DFT results

Crystal & Symmetry & System & Functional & Lowest optical phonon frequency at Γ (imaginary shown as negative) [cm^-1] \\
\hline
zincblende GaN & F$\bar{4}$3m & -2.4% biaxial strain parallel to (110) & PET-OMat-S (machine-learned potential) & 533.1 \\